Computed values

crystal & symmetry & system & functional & remark & result & experiment \\
\hline
TaAlCaO₅ & C2/c, No. 15 & - & r2SCAN & - & static permittivity 27.3 & - \\
TbCuPb & P63mc & holes & HSE06 & - & Seebeck coefficient at 600 K (doping 1e+18 per cm³) -20 μV/K; Seebeck coefficient at 600 K (doping 1e+19 per cm³) -20 μV/K; Seebeck coefficient at 600 K (doping 1e+20 per cm³) -19 μV/K; Seebeck coefficient at 600 K (doping 1e+21 per cm³) 6 μV/K & - \\
calcium peroxide & Immm, No. 71 & temp. 300 K & r2SCAN & - & frequency below which heat is carried in 100 nm grains (50%) 159 cm-1; frequency below which heat is carried in 100 nm grains (90%) 282 cm-1 & - \\
3R-tungsten diselenide & - & - & r²SCAN+rVV10 and r²SCAN & signs depend on the cell's orientation & piezoelectric strain coefficient (d15) 1.0 pC/N; piezoelectric strain coefficient (d22) -2.2 pC/N; piezoelectric strain coefficient (d31) -0.1 pC/N; piezoelectric strain coefficient (d33) 1.9 pC/N & - \\
Ba6O5F & C2/m & - & r2SCAN & - & rms displacement at 298 K (Ba, a) 0.093 Å; rms displacement at 298 K (Ba, b) 0.094 Å; rms displacement at 298 K (Ba, c) 0.093 Å; rms displacement at 298 K (O, a) 0.112 Å; rms displacement at 298 K (O, b) 0.112 Å; rms displacement at 298 K (O, c) 0.111 Å & - \\
NaOCN & R3m & - & r2SCAN & - & energy above hull 79 meV/atom; cohesive energy 5.12 eV/atom; density 1.94 g/cm³ & density 1.937 g/cm³ (F5_1 type) \\
Cu₂SiS₃ & Cmc2₁, No. 36 & - & r2SCAN & - & compliances at 0 K (S11) 9.32 1/TPa; compliances at 0 K (S22) 9.42 1/TPa; compliances at 0 K (S33) 6.59 1/TPa; compliances at 0 K (S12) -3.64 1/TPa; compliances at 0 K (S13) -1.53 1/TPa; compliances at 0 K (S23) -1.66 1/TPa & - \\
AgDyTe₂ & P-42₁m, No. 113 & - & HSE06 & - & electronic permittivity 9.27; refractive index 3.04; birefringence 0.129; reflectance below the gap 0.256; electronic polarisability 20.3 Å³ per formula unit & - \\